First-principles data

amorphous Si3N4 with 4.3×10¹⁴ cm⁻² NH2 and 4.3×10¹⁴ cm⁻² NH, reaction MoOF4 → MoOF3* + F* at a full inhibitor layer of acetylacetone (enol) (bound by Hacac + NH2* → C5H7O2* + NH3; 3.4 per nm²), less one molecule per cell,, in-plane cell area 1.16 nm² by optB88-vdW//r²SCAN+rVV10 (remark: not checked against measurements; its edge-sharing tetrahedra may be unusually reactive; one patch of a glass that a learned potential made; other bonds change too; the slab has a lower form) -> reaction energy with the products still adsorbed, referenced to the separated reactants -1.35 eV
AlN, Ge at the N position (GeN), ground-state configuration in each charge state by HSE06 (remark: not checked against measurements) -> lowest principal value of the force dipole tensor at defect charge q = 0 (positive when it dilates the crystal) 20.3 eV, intermediate eigenvalue of the elastic dipole tensor in charge state 0 (positive for lattice expansion) 25.7 eV, elastic dipole tensor, max. principal value (q = 0, > 0 for expansion) 27.1 eV
post-reaction complex in the gas-phase reaction of H2O with Si(OCH3)(OSiH3)3 to give Si(OH)(OSiH3)3 and CH3OH, singlet; second reactant: a molecular model of a methoxy group; surface modeled: silica by ωB97M-V//ωB97X-D3(BJ) (remark: not checked against measurements) -> relative enthalpy at 298 K (vs. separated reactants) -24.6 kJ/mol
Ta [No. 229], Ta vacancy at the unstable stacking fault for 1/2[1-11](110) slip by PBEsol on r²SCAN geometries (remark: not checked against measurements) -> E_seg at the site nearest the fault plane, negative for binding -0.617 eV